According to WC, TaNbCN [P3m1] has a formation energy of -0.43 eV atom⁻¹.
At the GGA-PBEsol level, tetragonal ScAg4 [I4/m, #87] shows a formation energy of -0.23 eV atom⁻¹.